LAK on r2SCAN geometries predicts that an O atom (neighbours Ga at 1.82 Å (which has 3 O), In at 2.12 Å (5 O), In at 2.43 Å (6 O); 3.49 Å from the defect) at an O vacancy holding one H (charge 0; as H on metal; the missing O was bonded to 2 In, 1 Ga and 1 Zn; nearest metals Zn at 1.9 Å, Ga at 1.9 Å, In at 2.0 Å, In at 2.4 Å and Zn at 3.2 Å) in amorphous InGaZnO4 (cooled at 3 K/ps) (remark: a learned potential made the glass; it may ionize in a larger cell; this form is never the stable one in HSE06) has a N_s↑ − N_s↓ in the atom's PAW sphere of 0.005 electrons and an atomic p spin population (PAW sphere) of 0.083 electrons.